DFT results

According to r2SCAN+rVV10, C15H15NO3S (No. 2) has a V/N of 9.3 Å3/atom.
According to DFT-r2SCAN, Ba5Mg2Zn (No. 55) has a per-atom electron population of the occupied Ba(5p) states of 6.0, a band center ε_5p − EF of occupied Ba states of -14.47 eV, a per-atom electron population of the occupied Zn(3d) states of 10 and a band center ε_3d − EF of occupied Zn states of -7.19 eV.
At the DFT-r2SCAN level, Mn5Sb4 (No. 87) shows a V/N of 22.5 Å3/atom.
According to r2SCAN+rVV10, C15H15N3O5 (No. 2) has a ⟨q_Bader⟩(C) of 0.49 e, a ⟨q_Bader⟩(H) of 0.19 e, a ⟨q_Bader⟩(O) of -1.25 e and a ⟨q_Bader⟩(N) of -1.33 e.
According to r2SCAN shifted to the HSE06 gap, Ag5SbS4 (No. 71) has a calculated absorption threshold measured from the band-gap energy of 0.93 eV, an E_onset (direct absorption, α = 10/μm) of 1.53 eV, a direct absorption coefficient at 589 nm of 30 per μm and an ideal solar conversion efficiency of a 0.5 micron thick PV cell without phonon-assisted absorption of 5.6 %.
At the DFT-r2SCAN level, BaNi3S3 (No. 176) shows a largest sphere-integrated spin magnetic moment of 0.68 Bohr magnetons.
At the DFT-r2SCAN level, HfMo3 (No. 71) shows a ⟨q_Bader⟩(Hf) of 1.16 e and a ⟨q_Bader⟩(Mo) of -0.39 e.
According to DFT-r2SCAN, Pd4Al3Ge (No. 146) has a plasma energy ħω_p of 4.55 eV, a vF,rms of 7.74 ×10⁵ m/s, a bulk resistivity × electron mean free path of 19.1 ×10⁻¹⁶ Ω m², a minimum plasma frequency of 4.53 eV, a largest intraband plasma frequency of 4.58 eV and a ρ × λ (best axis) of 19.0 ×10⁻¹⁶ Ω m².
At the DFT-r2SCAN level, Fe2AsSe3 (No. 6) shows a calculated bandgap energy of 0.00 eV.
At the r2SCAN+rVV10 level, C6H10Cl2N4 (No. 14) shows a ⟨q_Bader⟩(C) of 0.43 e, a ⟨q_Bader⟩(H) of 0.41 e, a ⟨q_Bader⟩(N) of -1.30 e and a ⟨q_Bader⟩(Cl) of -0.76 e.
According to DFT-HSE06, Li3Al3SiO8 (No. 166) has a calculated bandgap energy of 8.25 eV.
According to DFT-r2SCAN, HfZr3Co2 (Fmm2) has a Bader volume averaged over Hf sites of 18.8 Å3, a Bader volume averaged over Zr sites of 17.5 Å3 and a Bader volume averaged over Co sites of 19.7 Å3.
According to DFT-r2SCAN, Cu4O(SeO3)3 (No. 2) has a linear pressure coefficient of Eg of 6.0 meV/GPa, a calculated volumetric deformation potential of the energy gap of -0.20 eV, a calculated aV (lowest direct gap) of -0.16 eV, a volume dependence of the magnetic moment, ∂ln m/∂ln V of -0.04 and a bulk modulus B of 33.6 GPa.
At the DFT-r2SCAN level, ordered In0.4Ga0.6 (No. 166) shows an ε2^inter(3 eV) of 5.2 and an ε2^inter(5 eV) of 1.1.
At the DFT-HSE06 level, KLi2TiCl6 (No. 2) shows a calculated bandgap energy of 2.72 eV.
According to DFT-r2SCAN, ZrAuZn4 (No. 191) has an unscreened free-carrier plasma energy ħω_p of 5.37 eV, a minimum principal-axis bare plasma energy ħω_p,min of 4.75 eV, a position of the lowest plasmon resonance of 14.47 eV, a plasmonic figure of merit −ε′/ε″ at 633 nm of 0.15, a solar absorptance αs (opaque) of 42 % and a T_lum (film thickness 10 nm) of 31 %.
At the r2SCAN+U+rVV10 level, NaMgMnBr5 (No. 15) shows a hole effective mass at 5° from [101] of 1.5 m_0 and a hole effective mass at 12° from [10−1] of 23 m_0.
According to DFT-r2SCAN, CaIr2Ge2 (No. 129) has a shortest Ir–Ge distance of 2.46 Å and a shortest Ca–Ge distance of 3.21 Å.
At the r2SCAN+rVV10 level, Ba6Ge2NF (No. 225) shows a G-modulus of 25.7 GPa, an elastic modulus of 63.0 GPa, a Poisson's ratio ν of 0.23, a calculated density of 5.29 g cm⁻³, a bulk modulus B of 38.3 GPa and a universal elastic anisotropy (AU) of 0.18.
At the DFT-r2SCAN level, Sr2Co4GaSi3 (P4mm) shows an ε2^inter(0.5 eV) of 30, an ε2^inter(0.75 eV) of 25, an ε2^inter(1 eV) of 24, an ε2^inter(1.25 eV) of 23, an ε2^inter(1.5 eV) of 17 and an ε2^inter(2 eV) of 11.
According to DFT-r2SCAN, Sc3CSe2 (No. 71) has an unscreened free-carrier plasma energy ħω_p of 3.57 eV, a minimum principal-axis bare plasma energy ħω_p,min of 2.50 eV, a position of the lowest plasmon resonance of 1.31 eV, an interband absorption onset energy of 0.34 eV, a width Δ(ħω) of the transparency band above the plasmon of 0.35 eV and a solar absorptance αs (opaque) of 63 %.
At the DFT-r2SCAN level, HfIr2Si2 (No. 129) shows a shortest Ir–Si distance of 2.29 Å and a shortest Hf–Si distance of 2.97 Å.
At the DFT-r2SCAN level, ScMgZr (P4/nmm) shows a shortest Mg–Mg bond length of 3.12 Å and a shortest Sc–Zr distance of 3.17 Å.
At the r2SCAN+rVV10 level, Tl2SeBr2Cl4 (No. 139) shows a per-atom electron population of the occupied Tl(6s) states of 2.0, an occupied Tl 6s band center relative to the valence band maximum of -3.13 eV, a per-atom electron population of the occupied Tl(6p) states of 0.7, a per-atom electron population of the occupied Se(4p) states of 3.1, a per-atom electron population of the occupied Br(4p) states of 5.2 and an occupied Br 4p band center relative to the valence band maximum of -1.49 eV.